Within HSE06 hybrid DFT, a titanium atom occupying a cadmium lattice site (Ti<sub>Cd</sub>) in cubic CdMg<sub>3</sub>Te<sub>4</sub> (P-43m) (ordered alloy) (remark: this method missed its lab check) is found to have a lowest value of q among the stable charge states of 0.00 e.

Interstitial sulfur diffusion in hexagonal VSi<sub>2</sub> (P6<sub>2</sub>22) (S pushing Si off its site, fastest direction lying in (001), partial pressures of H<sub>2</sub>S and H<sub>2</sub> both 1 bar, treated as dilute with compound formation neglected) was studied in r²SCAN+rVV10 + harmonic transition-state theory on rescaled r²SCAN geometries and vibrations (remark: not checked against measurements; an unconverged hop may be higher; reaching this path from the most stable site may cost more), where its common logarithm of the permeability coefficient in atoms per metre per second at 100 °C equals -62.6, its common logarithm of the permeability coefficient in atoms per metre per second at 400 °C equals -26.2 and its common logarithm of the permeability coefficient in atoms per metre per second at 800 °C equals -9.2.

Within r²SCAN on HSE06 geometries, the silicon-zinc pair (Si<sub>Al</sub>–Zn<sub>Al</sub>) in AlN (charge +1, spin 1/2, about C1 symmetry, nucleus: Zn with 4 N at 1.95 to 2.22 Å, part of the defect, 2.22 Å from the atom with the most spin) (remark: the isotropic part lacks core polarization) is found to have a ⁶⁷Zn isotropic hyperfine interaction A<sub>iso</sub> of -44.7 MHz and an axial component (A∥ − A<sub>iso</sub>)/2 of the ⁶⁷Zn hyperfine tensor of 8.97 MHz.

the reaction SiH3N(CH3)2* → N(CH3)2* + SiH3* on Si-terminated CoSi2(111) precovered with 3.6 CO per nm² (1.12 nm² cell) was studied in harmonic transition-state theory on RPBE//rev-vdW-DF2 (remark: a lower path may have been missed; may be too fast, as any rise to the separated fragments isn't counted; the reactant is unbound in this method, so this means little), where its log10(k<sub>1</sub>/s⁻¹), forward step, T = 200 °C equals 4.0, its log10(k<sub>1</sub>/s⁻¹), forward step, T = 300 °C equals 5.4 and its log10(k<sub>1</sub>/s⁻¹), forward step, T = 400 °C equals 6.4.

Within HSE06 on r²SCAN+rVV10 geometries, zinc blende AlN with Mg on 18.8% of the cation sites and compensating vacancies on 6.25% of the N sites (stress-free, one quasi-random Al39Mg9N45 cell) (remark: not checked against measurements) is found to have an energy above the wurtzite phase of 110.1 meV per formula unit.

The band of the bend of OH bonded to three Y (the higher in wavenumber of 2 such; 2 modes per cell) at the reacting site before the step O-H* + MoO2Cl2 → O-MoO2Cl* + HCl on hydroxylated bixbyite Y<sub>2</sub>O<sub>3</sub>(111) slab carrying 3.1 bridge-bonded OH per nm² (1.9 nm² surface cell) was studied in r²SCAN+rVV10 (remark: such values missed their lab check in r2SCAN+rVV10), where its intensity-weighted mean harmonic frequency equals 559 cm-1 and its harmonic wavenumber with deuterium substituted for hydrogen equals 413 cm-1.

interstitial O near the Al<sub>2</sub>O<sub>3</sub>/Al<sub>0.25</sub>Ga<sub>0.75</sub>N(0001) interface (0.9 Å into the amorphous Al2O3 from interface 1, the Ga face, (0001), of Al0.25Ga0.75N against Al2O3, bonded to 3 Al at charge +1, bonded to 3 Al at charge -2) was studied in HSE06 hybrid DFT (remark: one site in one model; a metastable level; this method missed its lab check; includes rebonding), where its ε<sub>vert</sub>(-1→-2) − E<sub>VBM</sub>(Al<sub>0.25</sub>Ga<sub>0.75</sub>N) equals 4.01 eV, its Franck-Condon shift in the final state of the -1 → -2 charge transition equals 2.55 eV and its configuration-coordinate difference ΔQ between the -1 and -2 charge states equals 7.4 amu^½ Å.

one additional N atom incorporated in an amorphous TaC matrix (averaged over structural models, ZPE neglected) was studied in PBEsol on rescaled r²SCAN geometries (remark: not checked against measurements; the glass itself settled at a site, which makes this unsure; a cell of the glass isn't fully settled; the settled glass's own saddles weren't calculated, which makes the barrier unsure; a most stable site has a host atom moved to another place, and a lower one may have been missed; the chain of hops may not join up in DFT; a site's energy may be too low, if the glass itself settled; an unconverged hop may be higher; for H in metallic glasses such barriers are mostly above the measured ones; a learned potential made the glass), where its diffusion energy barrier equals 3.83 eV.